Simulation summary

vacuum-separated ZrO$_2$ (111) slab containing 5 cation planes and constructed from the non-centrosymmetric orthorhombic structure (space group Pca2_1), c as the polar axis, biaxial strain of +3%, no adsorbates by r2SCAN+rVV10 (remark: not checked against measurements; the k-mesh can miss a band edge) → electron affinity (from the bulk band edge, polarization's positive face) 2.48 eV, electron affinity (from the bulk band edge, polarization's negative face) 2.86 eV
free-standing (111) slab of monoclinic (P21/c) Hf$_{0.5}$Zr$_{0.5}$O$_2$ with 5 cation layers, alternate-plane Hf/Zr ordering, ε$_{biaxial}$ = -3%, bare surfaces by r2SCAN+rVV10 (remark: not checked against measurements; the k-mesh can miss a band edge) → electron affinity (from the bulk band edge, face with the higher vacuum level) 2.92 eV, electron affinity (from the bulk band edge, face with the lower vacuum level) 2.89 eV
vacuum-separated HfO$_2$ (100) slab containing 8 cation planes and constructed from the tetragonal structure (space group P42/nmc), indexed with a = 3.6 Å, b = 3.6 Å, c = 5.2 Å, coverage of 1 HCl per 37 Å² on each surface by r2SCAN+rVV10 (remark: not checked against measurements; sensitive to the arrangement of H; the k-mesh can miss a band edge) → electron affinity (from the bulk band edge, mean of both faces) 2.98 eV